Calculated properties

GeRhSnTe<sub>6</sub>V, 2D form, isotropic in-plane strain of +4.8%
functional: DFT (r2SCAN)
remark: doubtful
ionization energy: 5.52 eV

PtZrTiS6, sheet
functional: DFT (r2SCAN)
ionization energy: 6.44 eV